Simulation summary

[ωB97M-V//ωB97X-D3(BJ)] the gas-phase dissociation GaMe3(NH3)⁻ (in loosely held pieces) → GaMe2(NH3)⁻ (as loosely held pieces) + CH3 (remark: not checked against measurements; the ion is at best metastable; a dipole-bound anion wouldn't show in this basis): dissociation energy at 0 K = 2.01 eV
[r2SCAN+rVV10] free-standing (110) slab of tetragonal (P42/nmc) HfO2 with 6 cation layers, orientation given for a 3.6 × 3.6 × 5.2 Å bulk cell, excess oxygen bound as peroxide, 2 O per 26 Å² cell on each surface (remark: not checked against measurements; rough): triplet–singlet energy difference (positive when the singlet is lower) = 3.1 eV
[r²SCAN] a-InGaZnO4 (cooling rate 270 K/ps), O atom (bonded to 1 In, 1 Ga and 1 Zn; to 2 In, 1 Ga and 1 Zn without the defect; 2.63 Å from the defect) at an O vacancy (charge +2; the missing O was bonded to 1 In, 1 Ga and 2 Zn; nearest metals In at 2.4 Å, Zn at 2.4 Å, Ga at 2.6 Å, Zn at 3.0 Å and Zn at 3.2 Å) (remark: such values missed their lab check; a learned potential made the glass): ¹⁷O QCC (C_Q) = 4.90 MHz, ηQ = 0.51
[rev-vdW-DF2] bond scission of adsorbed CH3C(CH2)NH2 that gives CH3C(CH2)NH* and H* on copper (111) (remark: not checked against measurements): ΔE_rxn (species adsorbed separately) = 0.30 eV
[HSE06 (relaxed in HSE06)] N_O in amorphous In-Ga oxide (In:Ga = 2:1) (remark: a learned potential made the glass; not checked against measurements, and a related check on crystals missed): standard deviation over sites of the effective correlation energy U = 0.62 eV
[B2GP-PLYP-D3(BJ)//ωB97X-D3(BJ)] gas-phase dissociative electron attachment e⁻ + SiMe2F(NHSiMe3) → SiMe2F⁻ + NHSiMe3 (remark: not checked against measurements): thermochemical threshold at 0 K = 4.09 eV
[transition-state theory on ωB97M-V//r2SCAN+rVV10] a-Si3N4 with 4.3 NH2/nm² and 4.3 NH/nm², reaction Mo(CO)6 → MoC6O6(NH2)* (in which the surface's Si-N bond parts, with what it took from the surface in brackets) at a full inhibitor layer of benzotriazole (bound by benzotriazole + NH2* → C6H4N3* + NH3; 3.4 per nm²), less one molecule per cell,, surface cell area 1.16 nm², p = 10 Pa (remark: not checked against measurements; from a constrained structure, not a true saddle; its edge-sharing tetrahedra may be unusually reactive; one patch of a glass that a learned potential made; the slab has a lower form; with estimated vibrations): log10 of the rate constant from the adsorbed state in s⁻¹ at 250 °C = -25.8
[r2SCAN on r2SCAN+rVV10 geometries] polar o-phase (Pca21) ZrO2 (011) film with 8 layers of metal ions and vacuum on both sides, bulk P ∥ c, 1×2 cell, 1 × [F⁻(ads) on the +P face, substitutional F_O on the −P face] per 76 Å² cell (remark: not checked against measurements; includes the effect of the field from its faces' net charge; it may have no barrier to the lower form; rough, as the bare film leaves this phase; only metastable): ΔE per added surface charge pair vs. the bare slab (HF consumed, H2O released, ΔE < 0 is favorable) = -0.571 eV
[PBEsol on rescaled r2SCAN geometries] CoSi2 (space group Fm-3m), isolated 0.71 nm thick (100) slab, 5 atomic layers, Si-terminated on both sides, ordered N adlayer of 7.1 atoms/nm² on the top surface (remark: this method missed its lab check on elements' work functions): WF (avg. of top and bottom faces) = 4.87 eV
[harmonic transition-state theory on RPBE//rev-vdW-DF2] surface reaction CH3CH2C(a) → CH3CHC(a) + H(a) on the Si termination of TiSi(210) (unit cell axes b < c < a): base-10 logarithm of the forward reaction rate constant in s⁻¹ at 200 °C = 7.8, base-10 logarithm of the forward reaction rate constant in s⁻¹ at 300 °C = 8.8, base-10 logarithm of the forward reaction rate constant in s⁻¹ at 400 °C = 9.5, log10 of the reverse rate constant in s⁻¹ at 300 °C, per site at unit coverages = 10.5
[r2SCAN+rVV10] antipolar orthorhombic (Pbca) HfO2 with Y on 6.25% of the cation sites and compensating vacancies on 1.56% of the O sites, with the dopants filling adjacent cation planes in turn, normal to the polar phase's b axis, stress-free, Hf30Y2O63 cell: mean net Bader charge of Y = 2.24 e, mean net Bader charge of Hf = 2.73 e, mean net Bader charge of O = -1.37 e
[RPBE//rev-vdW-DF2] HCN adsorbed on Ni/Si-terminated NiSi(010) (axes b < a < c) (remark: the same calculation in rev-vdW-DF2 missed its lab check on binding energies): Gibbs free energy change on adsorption (harmonic) at 200 °C and 10 Pa = 0.06 eV, Gibbs free energy change on adsorption (harmonic) at 300 °C and 10 Pa = 0.31 eV, Gibbs free energy change on adsorption (harmonic) at 400 °C and 10 Pa = 0.56 eV
[PBE0-D3(BJ)//ωB97X-D3(BJ) (ωB97X-V for some structures)] reactant complex of the gas-phase reaction Ru(cymene) + Si(NH2)4 → RuH(NHSi(NH2)3)(cymene), triplet; second reactant: a molecular model of an amino group; surface modeled: silicon nitride; cymene: p-cymene (remark: not checked against measurements): H(298 K) − ΣH(free reactants, 298 K) = -113.1 kJ/mol
[PBEsol on r2SCAN+rVV10 geometries] CaSnO3 with the perovskite structure, orthorhombic Pnma, fully relaxed, pseudocubic setting with a ≤ b ≤ c (remark: not checked against measurements): average a-axis dynamical effective charge of calcium = 2.38 e, mean calcium dynamical effective charge along the b axis = 2.48 e, average Born effective charge of Ca along the c axis = 2.48 e, average a-axis dynamical effective charge of tin = 4.19 e, mean tin dynamical effective charge along the b axis = 4.22 e, average Born effective charge of Sn along the c axis = 4.22 e
[PBE0-D3(BJ)//ωB97X-D3(BJ)] the gas-phase dissociative ionization e⁻ + SiMe(OSiH3) → Si(OSiH3) + CH3⁺ + 2 e⁻ (remark: not checked against measurements): thermochemical threshold at 0 K = 13.06 eV
[RPBE//rev-vdW-DF2] reaction TiCpCl3(g) + 21/4 SiH3Cl(g) → TiSi2(s) + CpH(g) + 7/4 SiHCl3(g) + 3/2 SiCl2(g) + 13/2 H2(g) (remark: this method missed its lab check, putting depositions too far uphill): ΔE_rxn (electronic) = 2.55 eV, ΔG_rxn (200 °C, each gas at 1 bar) = -0.05 eV, ΔG_rxn (300 °C, each gas at 1 bar) = -0.53 eV, ΔG_rxn (400 °C, each gas at 1 bar) = -1.03 eV
[HSE06 (partly with r2SCAN force constants) + T-matrix and Boltzmann transport] GaN, Zn(Ga) center, defects of charge -1 at 1 × 10²⁰ cm⁻³, no scattering by free electrons or holes (remark: the same calculation in r2SCAN missed its lab check on dopants that give free carriers; the defect's scattering is probably a little low): average inverse phonon lifetime due to defects at 1 THz = 0.012 ns⁻¹, average inverse phonon lifetime due to defects at 1.5 THz = 0.058 ns⁻¹, average inverse phonon lifetime due to defects at 2 THz = 0.18 ns⁻¹, average inverse phonon lifetime due to defects at 3 THz = 1.1 ns⁻¹, average inverse phonon lifetime due to defects at 4 THz = 8.9 ns⁻¹, average inverse phonon lifetime due to defects at 6 THz = 24 ns⁻¹
[ωB97M-V//ωB97X-D3(BJ)] gas-phase dissociative ionization e⁻ + Ru(MeCp)(dmpd) → Ru(dmpd) + MeCp⁺ + 2 e⁻, dmpd: 2,4-dimethylpentadienyl (remark: not checked against measurements; a ground state's spin is unsure): thermochemical threshold at 0 K = 13.34 eV
[optB88-vdW//rev-vdW-DF2] reaction of adsorbed RuF with adsorbed H to give adsorbed Ru and adsorbed HF on the (0001) surface of ruthenium (remark: this method puts whole depositions too far uphill): ΔE_rxn (species adsorbed separately) = 1.47 eV
[r2SCAN+rVV10] AbA/CaC/AbA-stacked 3-layer MoS2, planes listed from the bottom, A/B/C for anions, doped via symmetric top and back gates, Fermi-Dirac smearing of 300 K, atomic coordinates frozen (remark: not checked against measurements; rough if the carriers fill a light pocket): EF − E_VBM at a hole doping of 3×10¹³ cm⁻² = -84 meV, EF − E_VBM at a hole doping of 1×10¹³ cm⁻² = -17 meV, EF − E_VBM at a hole doping of 0.3×10¹³ cm⁻² = 25 meV, Fermi-level offset EF − Ec at an n-type sheet carrier concentration of 0.3×10¹³ cm⁻² = -46 meV, Fermi-level offset EF − Ec at an n-type sheet carrier concentration of 1×10¹³ cm⁻² = -25 meV, Fermi-level offset EF − Ec at an n-type sheet carrier concentration of 3×10¹³ cm⁻² = 11 meV
[harmonic transition-state theory on r2SCAN+rVV10//rev-vdW-DF2] reaction CHC(C)O* + O* → CC(C)O* + OH* on the Mo(321) surface (remark: the same calculation in rev-vdW-DF2 missed its lab check on barriers): base-10 logarithm of the per-site forward rate constant in s⁻¹ at 200 °C and unit coverages = -6.4, base-10 logarithm of the per-site forward rate constant in s⁻¹ at 300 °C and unit coverages = -3.0, base-10 logarithm of the per-site forward rate constant in s⁻¹ at 400 °C and unit coverages = -0.5, log10 of the reverse rate constant in s⁻¹ at 300 °C, per site at unit coverages = 3.3
[scalar-relativistic ωB97M-V] free pair of neutral sodium and magnesium atoms, vs. Ecm, classical scattering on the repulsive part of V(r), lowest state found (remark: not checked against measurements): MTCS at 100 eV = 2.31 Å², MTCS at 300 eV = 1.26 Å², MTCS at 1000 eV = 0.498 Å², MTCS at 3000 eV = 0.199 Å²
[transition-state theory on optB88-vdW//r2SCAN+rVV10] clean W(110), bis(cyclopentadienyl)dimethylhafnium adsorbed on a full inhibitor layer of trimethoxy(propyl)silane (bound by Si(nPr)(OMe)3 → SiC5H13O2* + CH2O* + ½ H2; 2.0 per nm²), surface cell area 1.48 nm², p = 10 Pa (remark: not checked against measurements; with estimated vibrations): log10(equilibrium coverage) of the molecularly adsorbed species at 250 °C, as a fraction of sites and with reactions neglected = -4.9
[r2SCAN+rVV10] glassy HfAl2O5, reaction Al-O + NH3 → Al-NH2 + H-O of one molecule with one Al-O bond, at one 1.83 Å bond picked for a low transition state and for a low product, with the attacked Al bonded to 4 O, and the leaving O to 2 Al and 1 Hf at angles of 109° and 132° to the bond (remark: a learned potential made the glass): calculated band gap at Γ of the host cell before the molecule is added = 4.72 eV, calculated zone-centre energy gap of the cell before the neighbouring molecule reacts = 4.82 eV, calculated band gap Eg at Γ for the transition structure = 4.87 eV, calculated cell bandgap at the Γ point after the reaction = 4.89 eV